First-principles data

Formula & Case & Theory & Remark & Result \\
\hline
hydroxyl-terminated α-Al$_2$O$_3$(0001) at a bridging OH coverage of 15.3 nm⁻² & surface Al atom (bonded to 6 O, and to Al of the adsorbate; 3.1 Å below the adsorbate-free surface's top heavy atom) beside the adsorbed product of the step O-H* + (O)2AlCl* → (O)3Al* + HCl (earlier: AlCl3 monomer binds at O-H and loses Cl as HCl, then the grafted group loses Cl as HCl to another O-H), coverage 0.73 per nm² & PBEsol ΔSCF on r2SCAN+rVV10 geometries & its lab check passed, but had no case like this; the product may have lower forms & Al 2p3/2 BE shift from the substrate signal 0.10 eV \\
bare NiAl(110) & Al atom (bonded to H and N, and to 2 Ni of the surface) of intact adsorbed AlH3(NMe3), coverage 1.08 per nm² & RPBE ΔSCF on r2SCAN+rVV10 geometries & its lab check passed, but had no case like this & Al 2p3/2 BE shift from the substrate signal 0.79 eV \\
bare (110) face of RuAl & Al atom (in C2H6Al; bonded to 2 C, and to 2 Ru of the surface) of reacted AlMe2Cl (split into C2H6Al (on Ru) and Cl (on Al and Ru)), coverage 1.00 per nm² & r2SCAN ΔSCF on r2SCAN+rVV10 geometries & its lab check passed, but had no case like this; other products may be lower & Al 2p3/2 BE shift from the substrate signal 0.97 eV; Al 2p3/2 BE shift from the substrate line (initial-state part only) 0.80 eV; relaxation contribution to the Al 2p3/2 chemical shift with respect to the substrate peak 0.17 eV \\
Ru(0001), with a quarter layer of O in hcp hollows (2×2) & Al atom (bonded to 3 N, and to O of the surface) of intact adsorbed Al(NMe2)3, coverage 0.99 per nm² & RPBE ΔSCF on r2SCAN+rVV10 geometries & not checked against measurements & core-level Al 2p3/2 binding-energy shift (relative to Al bonded to 3 N in gaseous Al(NMe2)3, after adding the adsorbate-free surface's work function) -0.47 eV \\
α-cristobalite SiO$_2$(101) with 4.9 Q³ silanols/nm² & Al atom (bonded to F and 2 C, and to O of the surface) of intact adsorbed AlMe2F, coverage 0.61 per nm² & HSE06 ΔSCF on r2SCAN+rVV10 geometries & not checked against measurements & core-level Al 2p3/2 binding-energy shift (relative to Al bonded to F and 2 C in gaseous AlMe2F) -1.18 eV \\
bare (10-10) face of AlN & surface Al atom (bonded to 3 N, and to N of the adsorbate; 0.1 Å above the adsorbate-free surface's top heavy atom) beside intact adsorbed SiMe3(NMe2), coverage 1.08 per nm² & HSE06 ΔSCF on r2SCAN+rVV10 geometries & its lab check passed, but had no case like this; at best metastable, as a reacted form is lower & Al 2p3/2 BE shift from the substrate signal 0.45 eV \\
bare (100) face of TiN & Al atom (bonded to 3 C, and to N of the surface) of intact adsorbed AlMe3, coverage 0.86 per nm² & r2SCAN ΔSCF on r2SCAN+rVV10 geometries & not checked against measurements & core-level Al 2p3/2 binding-energy shift (relative to Al bonded to 3 C in gaseous AlMe3, after adding the adsorbate-free surface's work function) -3.17 eV; initial-state part of the Al 2p3/2 shift (relative to Al bonded to 3 C in gaseous AlMe3, after adding the adsorbate-free surface's work function) -0.75 eV; final-state (screening) part of the Al 2p3/2 shift (relative to Al bonded to 3 C in gaseous AlMe3, after adding the adsorbate-free surface's work function) -2.42 eV \\